Calculated properties

formula, space group, theory, energy relative to the composition-weighted average of CoAsS and CoSbS in their Pca21 forms [meV atom⁻¹]
Co4SbAs3S4, P1, LDA, 20.19